First-principles data

Co(iPr-amd)2 adsorbed on Co(0001), iPr-amd: N,N'-diisopropylacetamidinate
functional: rev-vdW-DF2
shortest Co_ads–Co_surf distance: 2.25 angstrom
d_min(N–Co), adsorbate N to surface Co: 2.02 angstrom
longest carbon-carbon bond length in the adsorbate: 1.53 angstrom
maximum C-N bond length within the adsorbate: 1.52 angstrom
maximum Co-N bond length within the adsorbate: 2.31 angstrom